Simulation summary

According to harmonic transition-state theory on RPBE//rev-vdW-DF2, the reaction Ru(MeCp)2* → Ru(cyclo[C(CH2)CHCHCHCH])(MeCp)* + H* on Ru(0001) precovered with 7.5 CO per nm² (1.59 nm² cell) (remark: any barrier to entering the layer is left out; may be too fast, as any rise to the separated fragments isn't counted) has a log₁₀ of the reaction probability per gas-surface collision at 300 °C, without blocking by the layer of -23.2.
According to harmonic transition-state theory on rev-vdW-DF2, MoCl4(ads) → MoCl3(ads) + Cl(ads) on Mo(321) at a Cl precoverage of 7.2 nm⁻² (1.11 nm² cell) (remark: this method missed its lab check on clean surfaces' barriers; the saddle has no imaginary mode on a rigid slab; the layer rearranges into a higher form than its reference, and a lower one may exist; the saddle is mainly another motion than the bond's breaking; may be too fast, as any rise to the separated fragments isn't counted) has a log₁₀ of the reaction probability per gas-surface collision at 300 °C, without blocking by the layer of 0.0.